DFT results

formula; symmetry; case; functional; remark; result
monoclinic ZrO2; -; lanthanum–lanthanum defect pair (La(Zr)–La(Zr)); PBE0; the host may rearrange around La_Zr–La_Zr(0); binding energy (positive if they attract) (La_Zr(0) + La_Zr(0) → La_Zr–La_Zr(0)) 0.86 eV
Mn6Ni16P7; Fm-3m; Mn and Ni on each other's sites, charge: 0; r²SCAN; -; energy to exchange two nearby atoms 1.07 eV
Bi2NiMnO6; P21/c; (001) surface, ending in BiO over O, from the bulk band edges; r2SCAN+U; -; electron affinity 3.95 eV
Sr2DyNbO6; P21/c; O vacancy, site 4e at 0.18 0.02 0.27; r2SCAN with HSE06 band edges; further charges may be stable; "zero phonon line (hole capture at charge +1) 3.54 eV; relaxation energy (hole capture at charge +1) 1.06 eV; mean phonon energy (hole capture at charge +1) 53 meV; lower bound on the Huang Rhys factor (hole capture at charge +1) 20.2; classical barrier to nonradiative capture (hole capture at charge +1) 1.44 eV; emission peak if radiative (hole capture at charge +1) 2.48 eV"
Mg4(CN2)N2; Pnma; (001) surface, ending in Mg over N; r²SCAN; -; "filled surface states above valence top 0.12 eV; empty surface states below conduction bottom 1.46 eV; tensile surface stress averaged over directions -0.3 N/m"
ScTi5N4; C2/m; -; r²SCAN; -; volume 11.7 Å³ per atom
(0 1 0) TlNiO3 surface; Pnma; top layer O, then Ni; r²SCAN; -; work function 6.20 eV
FeCo2Ge2; Pmma; neutral cobalt vacancy, 2f site (0.25, 0.5, 0.17), under Co-rich conditions; r²SCAN; -; formation energy 0.49 eV